First-principles data

Calculations on monoclinic Se6 Sn5 (space group C2/m, No. 12) with MACE-MPA-0 (machine-learned potential) yield a lowest optical phonon at the zone centre (negative if imaginary) of 52.37 cm⁻¹.

Calculations on Ir7GeSi6 (space group P4/mmm) with DFT (PBEsol) yield an energy of formation of -0.37 eV/atom.

With SevenNet-l3i5+D3(BJ) (machine-learned potential), we obtain for tetragonal Br1 La1 O2 Pb1 (space group I4mm, No. 107) (remark: without LO-TO splitting) a top optical phonon of 416 cm-1.

With r2SCAN meta-GGA, we obtain for cubic Nb15 Sn1 (space group Pm-3m, No. 221) a density of 8.622 g/cm³, a mean distance to the nearest neighbour of 2.839 Å, a lattice constant a of 6.629 Å and a mean distance from the Sn site to its 14 nearest neighbours of 3.097 Å.

Calculations on tetragonal F4 Tl2 Zn1 (space group I4/mmm, No. 139) (ε_biax = -2% in the (001) plane) with HSEsol yield a theoretical band gap of 4.66 eV.

Calculations on monoclinic C10H4Cl2N4Te4 (space group P2_1/c, No. 14) with PET-OMat-S+D3(BJ) (machine-learned potential) (remark: doubtful: it relaxed to a cell whose proportions differ from the given one's by over 8%) yield a shear modulus (Hill average) of 11.62 GPa, a Young's modulus (Hill average) of 27.58 GPa and a Poisson's ratio (Hill average) of 0.187.

With r2SCAN meta-GGA, we obtain for tetragonal Al1 Cu4 (space group I4/m, No. 87) an energy of formation of -0.16 eV/atom.

Calculations on monoclinic C2H6O6 (space group P2_1/c, No. 14) (at a pressure of 3 GPa) with HSE06+D3 yield a theoretical band gap of 5.49 eV.

Calculations on rhombohedral Al5 As3 Ga2 P4 (space group R3m, No. 160) (cell parameters taken from In2Al5P4As3) with r2SCAN meta-GGA yield a hole mass (harmonic mean over directions) of 0.245 m_e.

Calculations on Al3NbO7 (space group Pnma) with r2SCAN meta-GGA (remark: doubtful: the cell is unstable against strain in DFT) yield a bulk modulus of 59 GPa.

Calculations on tetragonal Au1 Cs2 H5 (space group I4mm, No. 107) (ε_biax = -1% in the (001) plane) with optB88-vdW yield a hole mass (harmonic mean over directions) of 1.126 m_e, an energy relative to the unstrained cell of 0.279 meV/atom and a mean in-plane stress, positive in tension of -0.212 GPa.

Calculations on rhombohedral As1 Ga3 N2 (space group R32, No. 155) with r2SCAN+rVV10 yield a mean electron mass of 0.23 m_e.